Computed values

Calculations on a complex of nitrogen on a lattice site and antimony on a lattice site (N<sub>Ge</sub>–Sb<sub>Ge</sub>) in diamond-cubic germanium (experimental lattice constants, q = 0) with r²SCAN (remark: such values missed their lab check; one k-point can split like atoms by about 0.3 eV) yield an initial-state Ge 2p binding-energy shift from the perfect crystal (mean over 3 atoms 2.5 Å from the defect's centre) of 0.46 eV, an initial-state Ge 2p binding-energy shift from the perfect crystal (mean over 3 atoms 3.6 Å from the defect's centre) of -0.05 eV, an initial-state Ge 2p binding-energy shift from the perfect crystal (mean over 6 atoms 3.9 Å from the defect's centre) of 0.13 eV and an initial-state Ge 2p binding-energy shift from the perfect crystal (mean over 3 atoms 4.6 Å from the defect's centre) of -0.13 eV.